Simulation summary

Task: estimate the transition-state theory on HSE06-D3(BJ)//r2SCAN+rVV10 result for the etch step F2(g) → F (on its neighbour Si and a further Si) + F (on its neighbour Si), with the surface's Si-Si parted (the first reaction of F2 near the Ge-Si dimer bond of (*Si)2(*SiF)GeF) on Si0.5Ge0.5(100)-(2×1), with one F on each dimer atom (Ge site with initial d(Ge–F) = 1.74 Å and d(Ge–Si) = 2.40, 2.41, 2.46 Å, 1.22 nm² supercell) (remark: r2SCAN+rVV10 missed its lab check on barriers; another bond may react more easily; one random arrangement of the alloy; the saddle may be that of another motion).
Answer: log10 of the rate of crossing the barrier in s⁻¹ (from the gas at 1 Torr, per free site, 25 °C) 1.7, log10 of the rate of crossing the barrier in s⁻¹ (from the gas at 1 Torr, per free site, 250 °C) 2.4 and log10 of the rate of crossing the barrier in s⁻¹ (from the gas at 1 Torr, per free site, 600 °C) 3.0